Simulation summary

LaCmAu2 (P63/mmc) by DFT-r2SCAN -> formation energy -0.7 eV/atom
Ag₂HgSnTe₄ (#121) by r²SCAN+rVV10 -> net magnetic moment μ 0.0 μ_B/atom
Tl2Ti4O9 (C2/m) by DFT-HSE06 -> calculated direct gap Eg^dir 4.06 eV
Hf₄CrC₅ (#87) by DFT-r2SCAN -> net magnetic moment μ 0.0 μ_B/atom
TcNiSi₂ (#5) by DFT-r2SCAN -> net magnetic moment μ 0.0 μ_B/atom
Cu₃SiO₃ (#1) by DFT-r2SCAN -> formation energy -1.4 eV/atom
Cs8Pb7ZnO12 (R3), light: 450, lifetime: 1, gap: HSE06, bands: semilocal by HSE06, with r²SCAN's spin-orbit correction -> calculated absorber band gap in the cell 2.17 eV
MoGeBi (C2/m), no spin by r²SCAN+rVV10 -> formation energy 0.0 eV/atom